AgCu2Sn in Cmcm, #63, (001) face, 4.4 Å thick | r2SCAN meta-GGA | work function Φ 4.44 eV
WOs2Al in Fm-3m, #225, point defect Ge_Al, 1/8 substitution | DFT (PBE) | lattice constant a 6.170 Å | mean dopant-site bond length (CN = 8) 2.633 Å | change in cell volume per atom 0.387 %
Ti3SeS2 in Cm, Sn substituting for Ti (next to 3 S and 3 Se), 1 in 18 | DFT (PBEsol) | lattice constant a 8.713 Å | b-axis lattice constant 3.294 Å | length of lattice vector c 6.581 Å | mean dopant-site bond length (CN = 6) 2.658 Å | change in cell volume per atom 2.723 %
CdZnO2 in P3m1, Ag substituting for Cd (site 2 of 2), 1 in 8 | DFT (PBEsol) | substitution energy 2.70 eV
BiSbV2O8 in P422, #89 | DFT (PBEsol) | harmonic average of the effective mass of holes over crystal directions 0.299 m_0 | highest zone-center phonon frequency of the computed cell 763.3 cm-1
Pb3SiSn4 in Cm, #8 | PET-OMat-S (machine-learned potential) | ΔHf 0.20 eV per atom
CuP2 in P21/c, #14, (001) face, 3.5 Å thick | DFT (PBE) | average nearest-neighbour interatomic distance 2.201 Å | film thickness (nucleus to nucleus) 1.723 Å | minimum distance between any two atoms 2.142 Å
hexagonal GeO2, (0001) face, 9.5 Å thick | revTPSS | ionization potential (IP) 8.27 eV
La5Sb3 in P63/mcm | BLYP | density of states within about 0.4 eV of the Fermi energy 1.040 states/eV per atom
K2PO3F in Pnma, #62, neutral point defect V_K (8-fold site), supercell of 28 atoms | r2SCAN meta-GGA | mean outward relaxation of the nearest neighbours around the defect 0.082 Å | maximum host-atom displacement 0.181 Å
Al5Ga3As4Sb4 in Pm, #6 | r2SCAN meta-GGA | mean separation ⟨d⟩ between gallium and its 4 closest neighbors 2.552 Å | mean separation ⟨d⟩ between aluminum and its 4 closest neighbors 2.579 Å
TiO2 in P3221, #154 | revPBE (remark: doubtful: it includes the strain energy of another functional's geometry) | ΔHf -2.94 eV per atom [expt.: TiO2 (phase not stated): formation enthalpy -944.7 kJ/mol (298 K)]